First-principles data

DFT (r2SCAN) run on Bi2Pd9Ti [P4/mmm, #123] (remark: metallic, and in good metals electrons carry most of the heat) finished: bulk over shear modulus = 3.66, longitudinal sound speed = 4.15 km/s, transverse sound speed = 1.86 km/s, mean sound speed = 2.09 km/s, Debye temperature = 245 K, minimum lattice thermal conductivity = 0.68 W/(m K)
r2SCAN+U run on VSb4O12 [P1] finished: elastic constant (C44) = 54.4 GPa, elastic constant (C55) = 58.2 GPa, elastic constant (C66) = 134 GPa, elastic constant (C14) = -10.6 GPa, elastic constant (C15) = 8.4 GPa, elastic constant (C16) = 9.0 GPa